DFT results

formula; symmetry; functional; bulk modulus [GPa]; measured
ReCoP; Pnma; SevenNet-l3i5 (machine-learned potential); 287; -
PbSn2O4; P42/mbc; MACE-MPA-0 (machine-learned potential); 42; -
antiperovskite Ca3GeN; -; DFT (LDA); 66; -
Al3Ga2P2As3; Imm2; PET-OMAD-S+D3(BJ) (machine-learned potential); 77; -
zincblende AlN; -; MACE-MPA-0 (machine-learned potential); 206; AlN (wurtzite, P63mc): bulk modulus 210 GPa (300 K)
In3AlN4; P-43m; GFN1-xTB (tight binding); 80; -
Zn5HgSe6; Pm; DFT-PBEsol; 62; -
Ga2AlAsSb2; Imm2; DFT-PBE; 50; -
Ga4Sb3As; P-43m; DFT-PBE; 48; -
Ga2Al3InN6; Cm; PET-MAD-S 1.6 (machine-learned potential); 190; -
Ti2CO; R-3m; MACE-MPA-0 (machine-learned potential); 213; -
Al2Ga3In5As10; Pm; PET-OMat-S (machine-learned potential); 55; -